{"formula": "magnesium replacing one host atom in the outermost plane of the ruthenium (10-11) surface", "xc": "rev-vdW-DF2", "Mg height above the topmost atoms of the clean surface [angstrom]": 0.52, "Mg off-centering distance [angstrom]": 0.54, "d_min(Mg–Ru) [angstrom]": 2.74, "QTAIM charge of Mg [e]": 1.37, "largest shift in a host atom's position [angstrom]": 0.10}
{"formula": "reaction Rh(MeCp)(chd)* → Rh(cyclo[C(CH2)CHCHCHCH])(chd)* + H* on Rh(211) precovered with 7.9 NH per nm²", "case": "1.78 nm² cell, chd: 1,3-cyclohexadiene", "xc": "RPBE//rev-vdW-DF2", "remark": "it binds differently on the clean surface", "coverage-induced shift of the transition-state energy from its clean-surface value, both relative to the gas phase [eV]": 1.86}
{"formula": "ferroelectric LiTaO3", "sg": "R3c", "case": "Nb on Ta's site, with the pure elements as reservoirs", "xc": "rev-vdW-DF2 with HSE06 band edges", "remark": "not checked against measurements", "formation energy with the Fermi level at midgap [eV]": 0.70, "favored charge state for the Fermi level at the gap center [e]": 0.00}
{"formula": "gaseous MoO2ClBr", "case": "name: bromochlorodioxomolybdenum", "xc": "binary-encounter-Bethe (BEB) theory on G0W0 levels//ωB97X-D3(BJ)", "remark": "not checked against measurements", "k_ion (Maxwellian electrons, k_BT = 2 eV) [m³/s]": 2e-16, "k_ion (Maxwellian electrons, k_BT = 3 eV) [m³/s]": 2.1e-15, "k_ion (Maxwellian electrons, k_BT = 5 eV) [m³/s]": 1.6e-14, "k_ion (Maxwellian electrons, k_BT = 10 eV) [m³/s]": 9.1e-14}
{"formula": "cubic yttrium sesquioxide", "sg": "#206", "case": "defect pair of a silicon substitutional on yttrium and a silicon substitutional on yttrium (Si(Y)–Si(Y)), charge +2, C1 symmetry, local vibrational mode: the 3rd highest of 8", "xc": "RPBE at r2SCAN's lattice", "remark": "its lab check passed, but had no case like this", "harmonic vibrational frequency [cm⁻¹]": 770}
{"formula": "amorphous indium gallium zinc oxide with an atomic ratio of In:Ga:Zn = 2:1:3", "case": "H atom (neighbours Zn at 1.61 Å (which has 3 O), Zn at 1.80 Å (3 O); nearest O at 2.65 and 2.66 Å) at an O vacancy holding one H (charge -1; as H on metal; the missing O was bonded to 2 In and 2 Zn; nearest metals Zn at 1.5 Å, In at 1.7 Å, Zn at 2.1 Å, In at 2.5 Å and In at 3.5 Å)", "xc": "HSE06 on r2SCAN geometries", "remark": "such values missed their lab check, which had only other elements; a learned potential made the glass; it may ionize in a larger cell; metals trap two of the electrons, and in HSE06 such forms are almost never as stable as charge +1", "²H NMR quadrupolar coupling parameter C_Q [MHz]": 0.056, "electric field gradient asymmetry parameter": 0.53}
{"formula": "HfZrO4", "sg": "Pc", "case": "Sc on Hf's site next to Y on Zr's site, polar orthorhombic phase, Hf and Zr in alternate (001) planes, charge -1, spin 1/2, about C1 symmetry, nucleus: Zr with 7 O at 1.99 to 2.27 Å, 3.13 Å from the atom with the most spin", "xc": "PBEsol on HSE06 geometries", "remark": "this charge is never the stable one; the isotropic part lacks core polarization", "⁹¹Zr anisotropic hyperfine coupling constant b (A∥ = a + 2b) [MHz]": -0.40}
{"formula": "adsorbate-free 4H-SiC(11-20) surface", "case": "S atom (in C2H5S; bonded to C, and to Si of the surface) of reacted EtSH (split into C2H5S (on Si) and H (on C)), surface coverage 0.93 nm⁻²", "xc": "r2SCAN ΔSCF on r2SCAN+rVV10 geometries", "remark": "not checked against measurements; other products may be lower", "S 2p3/2 binding energy shift vs. S bound to H and C in gaseous EtSH [eV]": -2.17, "initial-state part of the S 2p3/2 shift (relative to S bonded to H and C in gaseous EtSH) [eV]": 0.07, "final-state (screening) part of the S 2p3/2 shift (relative to S bonded to H and C in gaseous EtSH) [eV]": -2.24}
{"formula": "amorphous InZnO_x (In/Zn = 1/1)", "case": "O atom (bonded to 3 In and 1 Zn; 2.92 Å from the defect) at an O vacancy holding two H (charge +2; as one H on metal and a hydroxyl; the missing O was bonded to 2 In and 2 Zn; nearest metals Zn at 1.9 Å, In at 2.1 Å, Zn at 2.6 Å, In at 3.0 Å and In at 3.6 Å)", "xc": "DFT-r2SCAN", "remark": "not checked against measurements; a learned potential made the glass; without the cell's charged background, about 0.2 eV higher per unit of positive charge; with the core hole its sign may differ", "O 1s BE shift (initial state only) vs. mean O BE of the defect-free film [eV]": 0.20, "initial-state O 1s core-level binding energy shift relative to the same atom in the defect-free structure [eV]": -0.03}
{"formula": "amorphous GaZnO_x (Ga/Zn = 1/5)", "case": "O atom (neighbours Zn at 1.95 Å (which has 4 O), Zn at 1.95 Å (4 O), Zn at 1.96 Å (4 O), Zn at 2.05 Å (4 O)), defect-free quenched configuration #4, spectral broadening 1 eV, measured ZnO peak used as the energy calibration standard", "xc": "r2SCAN with a full core hole", "remark": "such values missed their lab check; a learned potential made the glass", "O K-edge absorption onset at a cross section of 0.25 Mb [eV]": 532.34, "center of gravity of the O K-edge absorption from 528 to 548 eV [eV]": 538.47, "energy of the 1st of 2 peaks in the oxygen K-edge X-ray absorption spectrum [eV]": 536.3, "position of the 2nd of 2 oxygen K-edge absorption peaks [eV]": 538.2}
{"formula": "amorphous InZnO_x (In/Zn = 1/5)", "case": "In atom (bonded to 5 O; 2.79 Å from the defect) at interstitial H (charge -1; as H on metal; nearest metals In at 1.8 Å, Zn at 2.7 Å, In at 2.8 Å, Zn at 2.9 Å and Zn at 2.9 Å)", "xc": "DFT-r2SCAN", "remark": "not checked against measurements; a learned potential made the glass; usually not the lowest form at this charge; includes a lasting rearrangement of the glass; without the cell's charged background, about 0.2 eV higher per unit of positive charge; with the core hole its sign may differ", "In 1s BE shift (initial state only) vs. mean In BE of the defect-free film [eV]": 0.13, "initial-state In 1s core-level binding energy shift relative to the same atom in the defect-free structure [eV]": -0.07}
{"formula": "oxidative addition reaction CoH(PF3)3 + CH4 → CoH2(CH3)(PF3)3 in the gas phase", "xc": "PW6B95-D3(BJ)//ωB97X-D3(BJ)", "remark": "the same calculation in ωB97M-V missed its lab check on activation energies", "singlet TS enthalpy relative to isolated reactants (T = 298 K) [kJ mol⁻¹]": 52.3}
{"formula": "gaseous Sn(OtBu)", "case": "name: (tert-butoxo)tin", "xc": "binary-encounter-Bethe (BEB) theory on Hartree-Fock orbitals with an ωB97M-V threshold", "remark": "this method missed its lab check", "maximum total electron-impact ionization cross section [Å²]": 16.3}
{"formula": "moly disilicide", "sg": "#139", "case": "bismuth diffusion by exchange with a vacancy, on the Si sublattice, in a pair with one Si vacancy", "xc": "PBEsol on r2SCAN geometries", "remark": "the same calculation in r2SCAN missed its lab check; may not be converged with the cell's size", "activation energy of diffusion at a fixed vacancy concentration [eV]": -0.05}
{"formula": "α-cristobalite SiO2(101) with 4.9 single silanols per nm²", "case": "band of the rock of CH3 bonded to Si (mixed with the antisymmetric Si-C stretch of CH3 bonded to Si; the 2nd highest in wavenumber of 3 such; 2 modes per cell) at the reacting site before the step O-SiMe3* + AlCl3 → O-AlCl2* + SiMe3Cl (earlier: SiMe3(NMe2) binds at O-H and loses NMe2 as HNMe2), 1.6 nm² cell", "xc": "r2SCAN+rVV10", "remark": "such values missed their lab check in r2SCAN+rVV10", "intensity-weighted mean harmonic frequency [cm⁻¹]": 763, "ω_harm (D in place of H) [cm⁻¹]": 621}
{"formula": "amorphous-phase Ga2O3", "case": "Ga atom (with a share of the trapped electrons; neighbours O at 1.91, 1.91 and 1.94 Å; nearest metal Ga at 2.45 Å; 1.66 Å from the defect) at an O vacancy holding one H (charge -1; as H on metal; the missing O was bonded to 3 Ga; nearest metals Ga at 1.5 Å, Ga at 1.7 Å, Ga at 2.0 Å, Ga at 3.1 Å and Ga at 3.3 Å)", "xc": "r2SCAN ΔSCF", "remark": "not checked against measurements; a learned potential made the glass; metals trap two of the electrons; without the cell's charged background, about 0.2 eV higher per unit of positive charge", "XPS chemical shift ΔE_b of the Ga 2p level relative to its mean in the defect-free film [eV]": -0.69}
{"formula": "Zn0.67Mg0.33O with 4.17% cation-site Ce doping compensated by 4.17% cation-site vacancies in the layered-hexagonal (h-BN-type) phase, layers held planar", "case": "fully relaxed, single Zn28Mg16Ce2O48 SQS", "xc": "DFT-r2SCAN", "remark": "not checked against measurements", "E − E_wz [meV per formula unit]": 35.6}
{"formula": "near-interface trivalent silicon (two Si back bonds, one O back bond), Al2O3/SiO2 bilayer on Si(001)", "case": "0.5 Å into the Si from interface 1, the upper (001) face of Si against SiO2, total charge 0, reaction: Si• + H2 → Si-H + H", "xc": "RPBE + transition-state theory with a kT/h prefactor", "remark": "one path at one site in one model; the released atom ends up bonded, not free; the same calculation in HSE06 missed its lab check", "log10 of the forward rate constant (s⁻¹) from the ZPE-corrected barrier at 125 °C": 3.2, "log10 of the forward rate constant (s⁻¹) from the ZPE-corrected barrier at 400 °C": 7.4, "log10 of the ZPE-corrected reverse rate constant in s⁻¹ at 125 °C": 3.6, "log10 of the ZPE-corrected reverse rate constant in s⁻¹ at 400 °C": 7.6}
{"formula": "(0001) surface of β-Si3N4 bearing 6.0 NH2 and 6.0 NH per square nanometer", "case": "band of the symmetric N-H stretch of NH2 bonded to Hf (the higher in wavenumber of 2 such; one mode per cell) at the reacting site after the step N-H* + N-Hf(NH2)3* → (N)2Hf(NH2)2* + NH3 (earlier: HfCl4 binds at N-H and loses Cl as HCl, then NH3 replaces the grafted group's Cl with NH2, releasing HCl (three times)), in-plane cell area of 1.5 nm²", "xc": "rev-vdW-DF2", "remark": "not checked against measurements; the product may have lower forms", "IR intensity per cell from the dynamic dipole normal to the surface [km/mol]": 0.1}
{"formula": "Ga dangling bond (backed by three N) with Zn in place of the Ga near the interface of Al2O3 on Al0.25Ga0.75N(0001)", "case": "0.8 Å deep in Al0.25Ga0.75N, interface 1, Ga-face (0001) Al0.25Ga0.75N/Al2O3", "xc": "HISS", "remark": "one site in one model; a hybrid's energy for a metal is a doubtful reference; not checked against measurements", "passivation reaction energy (negative if exothermic) exchanging atoms with hcp Zn and α-Ga (Fermi level at mid-gap of Al0.25Ga0.75N) [eV]": 0.41}
{"formula": "NiSi2(111) (Si-terminated)/3C-SiC(111) (Si-terminated) CSL interface with S in place of Ni", "case": "solute coverage 1 atom per 1.13 nm², 9:13 coincidence cell, 13.9° rotation, SiC strained 2.9% and 2.9%", "xc": "DFT-r2SCAN", "remark": "this method missed its lab check; an idealized interface, with no sites tried inside the SiC; the conductor would break within itself first", "ΔW_sep per solute atom (Rice-Wang), solute on the NiSi2 fracture surface, negative for embrittlement [eV]": -1.59, "ΔW_sep/A, solute on the NiSi2 fracture surface [J m-2]": -0.23}
{"formula": "amorphous GaZnO_x (Ga/Zn = 5/1)", "case": "O atom (of a hydroxyl; neighbours Ga at 1.95 Å (which has 4 O), Ga at 1.99 Å (5 O); H at 0.977 Å; 0.98 Å from the defect) at interstitial H (charge +1; as a hydroxyl; nearest metals Ga at 2.5 Å, Ga at 2.5 Å, Zn at 2.6 Å, Zn at 2.9 Å and Ga at 3.1 Å), spectral broadening 1 eV, measured ZnO peak used as the energy calibration standard", "xc": "LAK with a full core hole on r2SCAN geometries", "remark": "such values missed their lab check; a learned potential made the glass", "O K-edge absorption onset at a cross section of 0.25 Mb [eV]": 533.98, "center of gravity of the O K-edge absorption from 528 to 548 eV [eV]": 539.27, "energy of the 1st of 2 peaks in the oxygen K-edge X-ray absorption spectrum [eV]": 535.8, "position of the 2nd of 2 oxygen K-edge absorption peaks [eV]": 539.0}
{"formula": "oxidative addition reaction MoBr4 + H2O → MoH(OH)Br4 in the gas phase", "xc": "transition-state theory with Eckart tunneling on PW6B95-D3(BJ)//ωB97X-D3(BJ)", "remark": "the same calculation in ωB97M-V missed its lab check on rates; a lower saddle may exist; needs a change of spin, so may be far slower; another path, which needs no crossing of spins, may set the rate; may be far slower at low pressure", "common logarithm of the limiting high-pressure second-order rate constant in cm³/(molecule·s) at 100 °C via the singlet pathway": -41.9, "common logarithm of the limiting high-pressure second-order rate constant in cm³/(molecule·s) at 200 °C via the singlet pathway": -35.9, "common logarithm of the limiting high-pressure second-order rate constant in cm³/(molecule·s) at 300 °C via the singlet pathway": -31.9, "common logarithm of the limiting high-pressure second-order rate constant in cm³/(molecule·s) at 400 °C via the singlet pathway": -29.0}
{"formula": "(10-10) face of AlN, otherwise bare", "case": "reaction B(C2H5)3(g) + NH2* → NH(B(C2H5)2)* + C2H6(g) (exchange with a surface group; the two bonds swap partners) at a surface Al atom, H* on a neighboring N, 1.23 nm² periodic cell", "xc": "r2SCAN+rVV10", "ΔZPE (adsorbed reactants → transition state) [eV]": -0.16, "change in zero-point energy from the separated reactants to the transition state [eV]": -0.05, "zero-point energy correction to the adsorption energy before reaction [eV]": 0.11, "ΔE_ZPE of reaction, separated products minus separated reactants [eV]": 0.03}